Simulation summary

| Formula | Symmetry | Case | Method | Remark | Result |
|---|---|---|---|---|---|
| Co$_3$MnNi$_5$Pt$_7$ | No. 44 | substitutional Al impurity at the Pt site (Al$_{\mathrm{Pt}}$) (site 4 of 7), dopant: Al, 7.14% | DFT-PBEsol | - | density of states within about 0.4 eV of the Fermi level 1.299 states/eV per atom; spin polarisation near the Fermi level -33.39 %; net spin moment of the cell 27.06 μB; largest spin moment on one atom 3.117 μB |
| Cu3Al2GaTe6 | P31m | - | DFT (r2SCAN) | - | density of states within about 0.4 eV of the Fermi level 0.194 states/eV per atom; shear modulus (Hill average) 21.68 GPa; Young's modulus (Hill average) 57.03 GPa; energy of mixing from CuGaTe2 and CuAlTe2 in the P3m1 structure -0.714 meV/atom; Poisson's ratio (Hill average) 0.315; longitudinal speed of sound in a polycrystal 3.854 km/s |
| Ge$_3$Ir$_4$SiY$_2$ | No. 115 | neutral Si-site vacancy (V$_{\mathrm{Si}}$), 40-atom supercell | hybrid DFT (HSE06) | - | density of states within about 0.4 eV of the Fermi level 0.403 states/eV per atom |
| Ca$_2$Cu$_3$Zn | No. 194 | - | SOGGA | - | density of states within about 0.4 eV of the Fermi level 0.545 states/eV per atom |
| CaAg3Ga2 | P6/mmm | neutral N interstitial, 36-atom cell | DFT-PBEsol | - | density of states within about 0.4 eV of the Fermi level 0.365 states/eV per atom |
| C49 Si$_2$Ti | - | substitutional Pt impurity at the Si site (Pt$_{\mathrm{Si}}$) (12-fold site), 1 of 20 replaced | DFT (r2SCAN) | - | density of states within about 0.4 eV of the Fermi level 0.342 states/eV per atom |
| Mo$_6$Ta$_5$Zr | No. 12 | neutral Zr-on-Mo antisite (Zr$_{\mathrm{Mo}}$) (14-fold site), 24-atom supercell | DFT-PBEsol | doubtful: it relaxed to a cell whose proportions differ from the given one's by over 8% | density of states within about 0.4 eV of the Fermi level 0.905 states/eV per atom |
| Ba$_3$O$_7$Sc$_2$ | No. 139 | neutral Ba interstitial (Ba$_{\mathrm{i}}$), 24-atom supercell | SCAN+rVV10 | - | density of states within about 0.4 eV of the Fermi level 0.793 states/eV per atom |
| Ag$_3$Al | No. 15 | neutral Al-on-Ag antisite (Al$_{\mathrm{Ag}}$) (next to 9 Ag and 3 Al), 32-atom supercell | DFT (LDA) | - | density of states within about 0.4 eV of the Fermi level 0.272 states/eV per atom |
| IrSiTa | No. 62 | neutral Ir-on-Si antisite (Ir$_{\mathrm{Si}}$), 24-atom supercell | r²SCAN+SOC | - | density of states within about 0.4 eV of the Fermi level 0.366 states/eV per atom |
| Cu$_2$Ta | No. 191 | substitutional Nb impurity at the Ta site (Nb$_{\mathrm{Ta}}$), 1 of 12 replaced | DFT-PBEsol | - | density of states within about 0.4 eV of the Fermi level 0.328 states/eV per atom |
| CV$_3$ | No. 59 | neutral C-site vacancy (v$_{\mathrm{C}}$), 32-atom supercell | DFT-PBEsol | - | density of states within about 0.4 eV of the Fermi level 0.749 states/eV per atom |